Computed values

* PtPI, sheet: PBE (remark: doubtful) electron affinity χ 3.92 eV
* In5GaTe4Se2, sheet, under an in-plane biaxial strain of +3%: PBEsol electron affinity χ 4.37 eV
* Sn2S3Se, sheet: LDA (remark: doubtful) electron affinity χ 5.45 eV
* Mo4Se7S, sheet: PW91 (remark: doubtful) electron affinity χ 3.78 eV
* plumbous bromide (PbBr2), sheet: PBE electron affinity χ 4.27 eV
* MgSn5O6, sheet: PBE+D3(BJ)+U (remark: doubtful) electron affinity χ 2.25 eV
* Hf3Se5S, sheet: TPSS electron affinity χ 4.98 eV
* In5GaSe6, sheet: LDA (remark: doubtful) electron affinity χ 4.45 eV
* tin(IV) oxide (SnO2), sheet: PBE electron affinity χ 5.65 eV
* InTeI, sheet, uniaxially strained by +3% along a shortest lattice vector, transverse dimensions unchanged: PBE electron affinity χ 4.37 eV
* PTeSbSe2, sheet: PBE (remark: doubtful) electron affinity χ 4.62 eV
* GeSb2Se2Te2, sheet: HSE06 (remark: doubtful: the step to a band edge, which was taken from another method's bands, may not hold here) electron affinity χ 4.55 eV